Computed values

methylated amorphous SiO2 (a model of SiOCH), with 2.8 Si-CH3 and 1.4 OH per nm², reaction O-[C4H12NSi]* + Ru(EtCp)2 → O-Ru(EtCp)* + [C4H12NSi]EtCp (Ru(EtCp)2 = bis(ethylcyclopentadienyl)ruthenium) at a full inhibitor layer of bis(dimethylamino)dimethylsilane (bound by SiMe2(NMe2)2 + H* → SiC4H12N* + C2H7N; 0.7 per nm²), 1.45 nm² cell, gas at 10 Pa / transition-state theory on r2SCAN+rVV10 (remark: not checked against measurements; a higher saddle may lie on the way; from a constrained structure, not a true saddle; one patch of a glass that a learned potential made; the slab may have a lower form; with estimated vibrations) / log10(net TOF / s⁻¹) at 150 °C, without competing reactions: -39.3 / log10(net TOF / s⁻¹) at 250 °C, without competing reactions: -31.6 / log10(net TOF / s⁻¹) at 350 °C, without competing reactions: -26.7
a-Si3N4 with 4.3 NH2/nm² and 4.3 NH/nm², reaction N-H* + Ru(EtCp)2 → N-Ru(EtCp)* + EtCpH (Ru(EtCp)2 = bis(ethylcyclopentadienyl)ruthenium) at a full inhibitor layer of trichloro(propyl)silane (bound by Si(nPr)Cl3 + H* → SiC3H7Cl2* + HCl; 2.6 per nm²), less one molecule per cell,, supercell area 1.16 nm², p_gas = 10 Pa / transition-state theory on ωB97M-V//r2SCAN+rVV10 (remark: not checked against measurements; its edge-sharing tetrahedra may be unusually reactive; one patch of a glass that a learned potential made; the slab has a lower form; with estimated vibrations) / log10(net TOF / s⁻¹) at 150 °C, without competing reactions: -37.2 / log10(net TOF / s⁻¹) at 250 °C, without competing reactions: -30.3 / log10(net TOF / s⁻¹) at 350 °C, without competing reactions: -25.7